| compound | symmetry | case | functional | remark | Br LVM energy (lowest of 3 modes, fixed host) [meV] | second-lowest of the three local vibrational mode energies of Br (host atoms fixed) [meV] | highest of the three localised-mode energies of bromine (frozen host) [meV] |
|---|---|---|---|---|---|---|---|
| Ru$_2$Al$_3$ | No. 139 | V_Ru–Br complex, 4 Ru and 5 Al around Br, with one Al hop giving V_Al + Al_Ru | DFT-r2SCAN | - | 27 | 28 | 28 |
| Ni3Al | Pm-3m | Br trapped at a vacancy of Ni, Br next to 8 Ni and 4 Al | DFT-r2SCAN | run without spin, though r2SCAN would give the crystal moments | 11 | 18 | 18 |